Simulation summary

DFT-PBEsol run on CaZnV2O7 [C2, monoclinic] finished: lowest optical-branch frequency at the BZ center (negative for an imaginary mode) = 76.94 cm-1, orientationally averaged electronic relative permittivity εr,∞ = 4.430, mean long-wavelength refractive index = 2.105
PET-OMAD-S (machine-learned potential) run on Hf3ZrP4 [P3m1] finished: lowest optical-branch frequency at the BZ center (negative for an imaginary mode) = 84.09 cm-1